Simulation summary

* gas-phase dipolar dissociation e⁻ + ReCl → Re⁺ + Cl⁻ + e⁻: CCSD(T)//ωB97X-D3(BJ) (remark: not checked against measurements; includes a large, rough spin-orbit shift; a ground state's spin is unsure) thermodynamic threshold (T = 0 K) 7.37 eV
* gas-phase ion-pair dissociation e⁻ + SbBr3 → SbBr2⁺ + Br⁻ + e⁻: r2SCAN-D4//ωB97X-D3(BJ) (remark: not checked against measurements) thermodynamic threshold (T = 0 K) 7.56 eV
* Ni(NH2)⁺ + Br + 2e⁻ channel in electron ionization of gaseous NiBr(NH2): r2SCAN-D4//ωB97X-D3(BJ) (remark: not checked against measurements) thermodynamic threshold (T = 0 K) 11.48 eV
* gas-phase reaction e + TiCl(NH2)3 → Ti(NH2)3 + Cl⁺ + 2e: ωB97M-V//ωB97X-D3(BJ) (remark: not checked against measurements) thermodynamic threshold (T = 0 K) 17.36 eV